Simulation summary

At the r2SCAN+D3(BJ) level, C2CuN2Se2 (C2/m) (at 0.5 GPa) (remark: doubtful) shows an electronic DOS in a window of about ±0.2 eV centered on the Fermi energy of 0.233 states/eV per atom and a highest spin magnetic moment among all atomic sites of 0.231 Bohr magnetons.